DFT results

Formula; Space group; Case; Method; Atomic volume [Å³ per atom]
TiCoCu; I4mm; (001)-plane biaxial strain: +1.6%; PBEsol; 12.5